Formula & Symmetry & System & Functional & Remark & Result \\
\hline
hexagonal Nb$_5$Si$_3$ & - & Pt$_{Si}$, 1 in 12 & r2SCAN+rVV10 & - & density of states within about 0.4 eV of the Fermi energy 0.638 states/eV per atom \\
Ag2 Ca1 Ge1 Si1 & I4mm, No. 107 & - & HSE03 & - & density of states within about 0.2 eV of the Fermi energy 0.247 states/eV per atom \\
Eu1 Ga4(100) slab & I4/mmm, No. 139 & 6.5 Å film & HISS & - & magnetic moment per atom 1.47 μ_B/atom \\
Pd6 Y1 Zn5 & - & thin film exposing the (010) face, about 12 Å thick ({110} on the underlying tetragonal axes) & HSE06 hybrid DFT & - & work function 4.22 eV \\
Mg1 Sc2 Sn2(100) slab & P4/mbm, No. 127 & 7.4 Å film & v2-sregTM & - & work function 3.56 eV \\
Mg5 Pd1 Zn2 & Fmmm, No. 69 & Co$_{Pd}$, 1 in 8 & GGA-PBEsol & - & density of states within about 0.4 eV of the Fermi energy 0.367 states/eV per atom; spin polarization ratio near the Fermi energy -6.51 % \\
SiO2 & I-42d & Pb substituting for Si, 1 in 16 & r2SCAN meta-GGA & - & cell parameter a 4.981 Å; unit-cell parameter c 7.371 Å; mean dopant–neighbour distance over the 4 closest atoms 2.037 Å; lattice volume change on a per-atom basis 2.124 % \\
Co1 Fe4(010) slab & Fmmm, No. 69 & 7.9 Å film & BEEF-vdW & - & magnetic moment per atom 2.47 μ_B/atom \\
TlInSe & C2/m & - & DFT-LDA & doubtful: it includes the strain energy of another functional's geometry & formation energy from the elements -0.32 eV per atom \\
InGa3Al2P6 & C2 & - & MACE-MPA-0 (machine-learned potential) & - & average volume per atom 21.8 Å³ per atom \\
As1 Cu2 Ni1 S4 & I$\bar{4}$2m, No. 121 & Ag$_{Cu}$, 1 in 8 & optB88-vdW & - & density of states within about 0.4 eV of the Fermi energy 0.567 states/eV per atom \\
Cd2 Mg1 Se4 Zn1 & Pm, No. 6 & neutral V$_{Zn}$, 32-atom cell, from the pure elements & r2SCAN meta-GGA & - & formation energy E$_f$ 4.01 eV \\